We ran r2SCAN on r2SCAN+rVV10 geometries on intact adsorbed MoOCl4 on OH-terminated α-quartz SiO2(0001) with 9.7 OH nm⁻² as geminal silanols (coverage = 0.70/nm2) and found that its adsorbate-induced vacuum level shift relative to the adsorbate-free surface is 0.16 eV.
When Lu-substituted wurtzite AlN (8.33% cation-site substitution) ((0001) film, biaxial strain ε = -2%, one Al44Lu4N48 quasirandom cell, lowest-lying unconstrained +P to −P path found, 48 f.u.) is calculated with HSE06 on r2SCAN+rVV10 geometries, the theoretical bandgap energy (at the transition state) is 4.8 eV.